Computed values

r²SCAN run on Sn atom inserted into amorphous La2O3, Fermi energy at midgap (remark: not checked against measurements; a learned potential made the glass) finished: most stable charge state = 2 e
HSE06 on r2SCAN geometries run on cubic silicon (Si) (Fd-3m), O substituting for Si at the 30° Shockley partial, Burgers vector 1/6⟨112⟩, line along ⟨110⟩, glide plane (111), core structure: glide set, with its core atoms paired along the line, one defect per 15.4 Å of line (remark: not checked against measurements) finished: most stable charge state (at the core, Fermi level at mid-gap) = 0.00 e, most stable charge state (in the bulk, Fermi level at mid-gap) = 0.00 e, transition level above the bulk valence band (0/-1, in the bulk) = 0.81 eV
HSE06 on r2SCAN geometries run on cubic indium phosphide (InP) (F-43m), Si_P at the perfect screw dislocation, Burgers vector 1/2⟨110⟩, line along ⟨110⟩, core structure: glide set, reconstructed with a double period, one defect per 16.7 Å of line (remark: not checked against measurements) finished: most stable charge state (at the core, Fermi level at mid-gap) = 1 e, most stable charge state (in the bulk, Fermi level at mid-gap) = -1 e, transition level above the bulk valence band (+1/-1, at the core) = 0.85 eV, transition level above the bulk valence band (0/-1, in the bulk) = 0.14 eV
DD-PBE0 on r2SCAN geometries run on interstitial Rh in amorphous BN with sp²-hybridized bonding, Fermi energy at midgap (remark: not checked against measurements; the glass is a bond-switching model; no lower charge was tried; the guest binds to a flaw of the glass in some cells) finished: most stable charge state = 0.00 e
HSE06 on r2SCAN geometries run on cubic gallium arsenide (GaAs) (F-43m), Al substituting for Ga at the Ga core of a 90° Shockley partial, Burgers vector 1/6⟨112⟩, line along ⟨110⟩, glide plane (111), core structure: glide set, with the double-period reconstruction, one defect per 16.0 Å of line (remark: not checked against measurements) finished: most stable charge state (at the core, Fermi level at mid-gap) = 0.00 e, most stable charge state (in the bulk, Fermi level at mid-gap) = 0.00 e
HSE06 on r2SCAN geometries run on cubic zinc telluride (ZnTe) (F-43m), interstitial Na at the core of the 30° Shockley partial dislocation with Zn core atoms, Burgers vector 1/6⟨112⟩, line along ⟨110⟩, glide plane (111), core structure: glide set, unreconstructed, one defect per 17.3 Å of line (remark: not checked against measurements) finished: most stable charge state (at the core, Fermi level at mid-gap) = -1 e, most stable charge state (in the bulk, Fermi level at mid-gap) = 1 e
PBEsol on r2SCAN geometries run on an extra Ni atom in amorphous Ta3N5, Fermi level at mid-gap (remark: not checked against measurements; a learned potential made the glass; an electronic state is unsure; this method may prefer other sites) finished: most stable charge state = 2 e
HSE06 on r2SCAN geometries run on cubic silicon carbide (SiC) (F-43m), N substituting for C at the C core of a 30° Shockley partial, Burgers vector 1/6⟨112⟩, line along ⟨110⟩, glide plane (111), core structure: glide set, with its core atoms paired along the line, one defect per 12.3 Å of line (remark: not checked against measurements) finished: most stable charge state (at the core, Fermi level at mid-gap) = 0.00 e, most stable charge state (in the bulk, Fermi level at mid-gap) = 1 e, transition level above the bulk valence band (+1/0, at the core) = 0.69 eV, transition level above the bulk valence band (0/-1, at the core) = 1.77 eV
DD-PBE0 on r2SCAN geometries run on interstitial Rh atom in amorphous hydrogenated silicon carbonitride, a-SiCN:H, containing 21 at.% H, Fermi energy at midgap (remark: not checked against measurements; the glass is a bond-switching model; no lower charge was tried; the guest binds to a flaw of the glass in some cells) finished: most stable charge state = -1 e
HSE06 on r2SCAN geometries run on cubic aluminum antimonide (AlSb) (F-43m), C substituting for Sb at the Sb core of a 30° Shockley partial, Burgers vector 1/6⟨112⟩, line along ⟨110⟩, glide plane (111), core structure: glide set, with its core atoms paired along the line, one defect per 17.5 Å of line (remark: not checked against measurements) finished: most stable charge state (at the core, Fermi level at mid-gap) = -1 e, most stable charge state (in the bulk, Fermi level at mid-gap) = -1 e
r2SCAN+rVV10 on r2SCAN geometries run on W atom inserted into amorphous Ga2O3, Fermi energy at midgap (remark: not checked against measurements; a learned potential made the glass; a higher charge may be more stable; charge or spin leaves the guest in some cells) finished: most stable charge state = 5 e
r2SCAN+rVV10 on r2SCAN geometries run on interstitial Co atom in organosilicate glass (SiCOH) with 25% CH2 bridges, Fermi energy at midgap (remark: not checked against measurements; the glass is a bond-switching model) finished: most stable charge state = 1 e
r2SCAN+rVV10 on r2SCAN geometries run on extra Sn atom in hydrogenated amorphous silicon carbide (SiC:H) with 42% H, Fermi energy at midgap (remark: not checked against measurements; the glass is a bond-switching model; no lower charge was tried) finished: most stable charge state = 0.00 e
r2SCAN+rVV10 on r2SCAN geometries run on Co atom inserted into amorphous HfAl2O5, Fermi energy at midgap (remark: not checked against measurements; a learned potential made the glass) finished: most stable charge state = 2 e
HSE06 on r2SCAN geometries run on AlAs (F-43m), Cu on Al's site at the As core of the 30° Shockley partial, Burgers vector 1/6⟨112⟩, line along ⟨110⟩, glide plane (111), core structure: glide set, with its core atoms paired along the line, one defect per 16.1 Å of line (remark: not checked against measurements) finished: most stable charge state (at the core, Fermi level at mid-gap) = -1 e, most stable charge state (in the bulk, Fermi level at mid-gap) = -1 e, transition level above the bulk valence band (+1/0, in the bulk) = 0.08 eV, transition level above the bulk valence band (0/-1, in the bulk) = 0.47 eV, transition level above the bulk valence band (-1/-2, in the bulk) = 1.05 eV
HSE06 on r2SCAN geometries run on cubic cadmium telluride (CdTe) (F-43m), Al_Cd at the perfect screw dislocation, Burgers vector 1/2⟨110⟩, line along ⟨110⟩, core structure: shuffle set, in the middle of a six-membered ring, one defect per 18.5 Å of line (remark: not checked against measurements) finished: most stable charge state (at the core, Fermi level at mid-gap) = 1 e, most stable charge state (in the bulk, Fermi level at mid-gap) = 1 e